First-principles data

hexagonal YAlO3 (P63/mmc) was studied in HSE06 hybrid DFT, where its calculated band gap equals 5.35 eV.